Simulation summary

crystal & system & functional & remark & lg(D / cm² s⁻¹) at 100 °C for q = +1 \\
\hline
H_i in amorphous InGaZnO$_{4}$ generated with a cooling rate of 270 K/ps & sample #1, 168 atoms & HSE06 (relaxed in HSE06) + transition-state theory with r²SCAN prefactors & a learned potential made the glass; the activation energy is too high, to judge by measurements & -18.7 \\